According to WC, LaZn3PbSi in P63/mmc (remark: doubtful: it includes the strain energy of another functional's geometry) has a formation energy referenced to the P6/mmm phases of LaZn3Si2 and LaZn3Pb2 of 72.05 meV per atom.